First-principles data

rev-vdW-DF2 gives a fully strained (unrelaxed in-plane) epitaxial Ir layer on Ru(0001) (remark: the same calculation in r2SCAN+rVV10 missed its lab check on wetting) an energy per atom to add monolayer 1 from the unstrained bulk metal (negative if it wets) of -0.29 eV, an energy per atom to add monolayer 2 from the unstrained bulk metal of 0.09 eV, an energy per atom to add monolayer 3 from the unstrained bulk metal of 0.03 eV, a change in surface energy from the first monolayer, against the bulk metal of -0.72 J/m², a binding energy per atom of the first monolayer against free atoms (positive if bound) of 8.00 eV and an energy per atom to bury the first monolayer under the substrate's top layer of 0.31 eV.
optB88-vdW//rev-vdW-DF2 predicts that Zr(CH3)2 adsorbed on Si-terminated ZrSi2(021) (axes c < a < b) (remark: the same calculation in rev-vdW-DF2 missed its lab check) has a formation energy (against Zr(s), CH4(g) and H2(g)) of 0.05 eV.
HSE06 hybrid DFT gives the (H_i + H_i) complex in 3C-silicon carbide (space group F-43m) (most favourable atomic arrangement for each defect charge) (remark: the pair may not be bound; not checked against measurements) a change in formation energy at a hydrostatic volume change of -1.5% (charge +2, Fermi level at the valence band top) of 96 meV, a change in formation energy at a hydrostatic volume change of +1.5% (charge +2, Fermi level at the valence band top) of -100 meV, a change in formation energy at +2% biaxial strain in the (001) plane in the most favourable orientation (charge +2, Fermi level at the valence band top) of 112 meV, a change in formation energy at -1% strain under uniaxial stress along [110] in the most favourable orientation (charge +2, Fermi level at the valence band top) of 143 meV and a change in formation energy at +1% strain under uniaxial stress along [110] in the most favourable orientation (charge +2, Fermi level at the valence band top) of -13 meV.
DFT-LDA predicts that wurtzite ZnO doped with Ti (2.08% of cation sites), charge-compensated by cation vacancies (2.08% of cation sites) (fully relaxed, single Zn46TiO48 SQS, single domain) (remark: not checked against measurements) has a piezoelectric constant e33 of 1.27 C/m², a piezoelectric constant e31 of -0.69 C/m², a piezoelectric constant e15 of -0.51 C/m² and a piezoelectric constant e31,f of a clamped film of -1.34 C/m².
harmonic transition-state theory on r2SCAN+rVV10//rev-vdW-DF2 predicts that the elementary step SiI3OH* → SiI2OH* + I* on Si-terminated MoSi2(10-11) (hexagonal phase) (remark: the same calculation in rev-vdW-DF2 missed its lab check on barriers) has a log10 of the forward rate constant in s⁻¹ (200 °C) of 4.9, a log10 of the forward rate constant in s⁻¹ (300 °C) of 6.2, a log10 of the forward rate constant in s⁻¹ (400 °C) of 7.1 and a log10 of the reaction probability per collision from the gas (300 °C) of -5.0.
HSE06 on r2SCAN geometries predicts that an O atom (bonded to 2 In and 1 Zn; 1.65 Å from the defect) at interstitial H (charge +1; as a hydroxyl; nearest metals Zn at 2.5 Å, In at 2.7 Å, In at 2.7 Å, In at 2.7 Å and Zn at 2.9 Å) in amorphous indium gallium zinc oxide with an atomic ratio of In:Ga:Zn = 2:1:3 (remark: such values missed their lab check; a learned potential made the glass; includes a lasting rearrangement of the glass) has a quadrupole coupling C_Q of ¹⁷O of -4.07 MHz.
DD-PBE0 predicts that one added water molecule (whole or as two hydroxyls) in amorphous In-Zn oxide (In:Zn = 1:2) (at a site beside a void where it rests at charge 0 as two hydroxyls, with O bonded to Zn at 1.99 Å, Zn at 2.14 Å, In at 2.27 Å, and O bonded to Zn at 2.09 Å, In at 2.17 Å) (remark: a learned potential made the glass; not checked against measurements, and a related check on crystals missed; one site in one model; includes a lasting rearrangement of the glass) has an energy as two hydroxyls less that as the whole molecule of -1.15 eV.
PBEsol ΔSCF on r2SCAN geometries predicts that the (Ga_Zn + O_i) complex in InGaZnO4 (IGZO) (space group P2/m) (Ga and Zn ordered in rows, charge -1, on the O site with 2 Ga at 1.89 to 1.90 Å and 2 Zn at 1.99 to 2.34 Å, atom: Zn with 6 O at 1.99 to 2.25 Å, 2.0 Å from the defect) (remark: such values missed their lab check, which had only other elements) has a core-level Zn 2p binding-energy shift (relative to the perfect crystal) of -0.75 eV.
optB88-vdW//rev-vdW-DF2 gives O2 adsorbed on Pt(111) (remark: the same calculation in rev-vdW-DF2 missed its lab check) an adsorption energy (negative if bound) of -0.85 eV and a formation energy (against H2O(g) and H2(g)) of 3.92 eV.
HSE06 on r2SCAN+rVV10 geometries predicts that AlN, layered hexagonal, buckling suppressed by constraint, Gd dopant on 16.7% of cation sites (wz (0001) in-plane lattice, ε_∥ = +3%, 1 SQS, Al40Gd8N48) (remark: this method missed its lab check; 4f levels left out) has a computed band gap (counting any defect levels) of 2.91 eV.
HSE06-D3(BJ)//r2SCAN+rVV10 gives an inhibitor layer of butanal (bound by butanal → C4H8O*) on Cu2O(100) model of the Cu native oxide, with 5.6 bridging OH sites per nm² (1.43 nm² surface unit cell) (remark: r2SCAN+rVV10 missed its lab check on layers' densities and losses; sensitive to the site; this layer may not form) a reaction energy per added molecule (from 0 to 0.7 per nm²) of -0.18 eV, a reaction energy per added molecule (from 0.7 to 1.4 per nm²) of -0.41 eV, a reaction energy per added molecule (from 1.4 to 2.1 per nm²) of -0.34 eV, a reaction energy per added molecule (from 2.1 to 2.8 per nm²) of -0.95 eV, a reaction energy per added molecule (from 2.8 to 3.5 per nm²) of -0.43 eV and a reaction energy per added molecule (from 3.5 to 4.2 per nm²) of -0.55 eV.
r2SCAN meta-GGA gives the Σ3 (55-1)/(117)[1-10] asymmetric tilt grain boundary in rock-salt TiN (remark: not checked against measurements; a lower structure may exist; the cut leaves faces that lie above the crystal's plain ones) a work of separation of 3.60 J/m².
scalar-relativistic CCSD(T) gives a free pair of neutral hydrogen and antimony atoms (ΔE = E_pair − ΣE_atom, lowest electronic state identified) (remark: not checked against measurements) an interaction energy (0.6 Å apart) of 70.71 eV, an interaction energy (0.7 Å apart) of 43.42 eV, an interaction energy (0.8 Å apart) of 26.82 eV, an interaction energy (0.9 Å apart) of 16.11 eV, an interaction energy (1 Å apart) of 9.083 eV and an interaction energy (1.1 Å apart) of 4.480 eV.
transition-state theory on ωB97M-V//r2SCAN+rVV10 gives the reaction Ru(tmm)(CO)3 → Ru(tmm)(CO)2* + CO (Ru(tmm)(CO)3 = tricarbonyl(trimethylenemethane)ruthenium) at a full inhibitor layer of aniline (bound by aniline + OH* → C6H6N* + H2O; 2.3 per nm²) on hydroxylated monoclinic ZrO2(-111), with 4.5 bridging OH per nm² (1.33 nm² cell, gas at 10 Pa) (remark: not checked against measurements; with estimated vibrations) a log10 of the rate constant of the reaction from the adsorbed state in s⁻¹ (250 °C) of -9.1.
r2SCAN+rVV10 gives P21/c ZrO2 co-doped with 6.25% Y and 3.12% Ce on the cation sublattice, charge-compensated by vacancies on 1.56% of O sites (relaxed lattice parameters and positions (zero stress), one Zr29Y2CeO63 SQS, no configurational averaging) an effective coordination number of O of 3.4 and a mean bond length of O of 2.150 Å.
r2SCAN+rVV10 on rescaled rev-vdW-DF2 geometries predicts that the W_Si defect in the topmost plane of the Si-terminated (111) surface of NiSi2 (optimized geometry has W off its nominal site) (remark: the same calculation in rev-vdW-DF2 missed its lab check on pure metals) has a substitution energy (W taken from solid W, Si returned to solid Si) of 1.40 eV and a segregation energy (from the like site 4.6 Å deep, negative if this site is favored) of -0.43 eV.